First-principles data

1. Ta2Nb5N7 [P-6m2]: DFT (PBEsol) GH 235.4 GPa, E_Hill 575.1 GPa, stiffness matrix element C11 622.1 GPa, stiffness matrix element C12 219.0 GPa, stiffness matrix element C13 151.4 GPa
2. cesium copper selenide (CsCuSe₄) [P2₁2₁2₁, #19], neutral Cu vacancy (V_Cu), 48-atom cell, from the pure elements: DFT (r2SCAN) (remark: doubtful: it includes the strain energy of another functional's geometry) formation enthalpy 1.14 eV
3. Sc₂TiZn₆ intermetallic [P6/mmm, #191]: hybrid DFT (HSE06) magnetic moment per atom 0.16 μ_B/atom
4. YHfNi intermetallic [P4/nmm, #129]: DFT (r2SCAN) mean atomic volume 21.5 Å3/atom